Calculated properties

4H-SiC, F$_{\mathrm{C}}$–Sc$_{\mathrm{Si}}$, lowest-energy structure taken separately for each charge
functional: DFT-HSE06
remark: not checked against measurements
E(1+/2+) - E$_{VBM}$: 1.46 eV
pressure coefficient of the (+2/+1) charge transition level with respect to the valence band edge: 2 meV/GPa
rate of change with pressure of E$_{C}$ − E$_{T}$ for the (+2/+1) level: 0 meV/GPa